DFT results

a regular Si-Si bond with added N near the interface of SiO2 on Si(001) (model 3) (1.6 Å into the Si from interface 1) was studied in DFT-r2SCAN (remark: one site in one model; the defect moves or rebonds away from this site; not checked against measurements), where its E_bind of N (isolated-atom reference, positive = stable against loss of the atom), same charge +1 with and without the atom equals 7.86 eV, its E_b vs. free N atom (E_F = E_V of Si, positive if bound) equals 6.64 eV and its binding energy E_b with respect to a free N atom (E_F at Si mid-gap, E_b > 0 if bound) equals 6.26 eV.
Within HISS, a near-interface V_O–N complex for HfO₂/SiO₂ on Si(001) (depth 0.1 Å into a-SiO₂ above interface 1, the upper Si(001) face) (remark: one site in one model; not checked against measurements) is found to have an E_bind of N (isolated-atom reference, positive = stable against loss of the atom), same charge 0 with and without the atom of 4.96 eV, an E_bind of N (isolated-atom reference, positive = stable against loss of the atom), same charge -1 with and without the atom of 7.90 eV, an E_b vs. free N atom (E_F = E_V of Si, positive if bound) of 5.48 eV, a binding energy E_b with respect to a free N atom (E_F at Si mid-gap, E_b > 0 if bound) of 5.11 eV and an energy required to remove N as a free atom with E_F at the bottom of the Si conduction band of 5.82 eV.
O vacancy with added N near the amorphous HfO₂/amorphous Al₂O₃ interface (d_int = 0.1 Å (in a-Al₂O₃, from interface #1)) was studied in HISS (remark: one site in one model; a nearby site is lower; a lower state of another sort isn't counted; not checked against measurements), where its E_bind of N (isolated-atom reference, positive = stable against loss of the atom), same charge +1 with and without the atom equals 5.14 eV.
an O vacancy with added N near the interface of amorphous Al2O3 on amorphous In3GaZn2O8 (0.4 Å into the amorphous Al2O3 from interface 2) was studied in DFT-r2SCAN (remark: one site in one model; a nearby site is lower; a lower state of another sort isn't counted; includes a wider rearrangement of the stack; a lower structure may be missing; an unsure charge correction; not checked against measurements), where its E_bind of N (isolated-atom reference, positive = stable against loss of the atom), E_F at the amorphous In₃GaZn₂O₈ VBM equals 4.31 eV.